Calculated properties

1. MgSbSe3 (space group R-3, #148): PBEsol+D3 volume per atom 25.6 Å3/atom